Simulation summary

| Crystal | Space group | System | Functional | Remark | EA [eV] |
|---|---|---|---|---|---|
| orthorhombic Sr₂Zn₃O₅ | #71 | (010) surface, 4.2 Å film | vdW-DF3-opt1 | - | 3.32 |
| Al2Si2P3Br3 | P31m | sheet, 1 layer | sX-LDA | doubtful | 3.74 |
| rhombohedral ordered Cd₀.₂₅Hg₀.₇₅S₀.₅Te₀.₅ | #160 | (112̄0) surface, 8.7 Å film | LDA | - | 4.55 |
| orthorhombic CaMgSb₂ | #59 | (100) surface, 4.4 Å film | r²SCAN | - | 3.88 |
| monoclinic VPt₄S₃Se₇ | #8 | sheet, 1 layer | rVV10 | doubtful | 4.91 |
| tetragonal MgS | #136 | (100) surface, 10.2 Å film | r²SCAN | - | 2.76 |
| antifluorite Mg₂Si | - | (311) surface, 17.2 Å film | r²SCAN | - | 3.70 |
| monoclinic Ca₂BiF | #14 | (001) surface, 3.4 Å film | r2SCAN+SOC | - | 2.49 |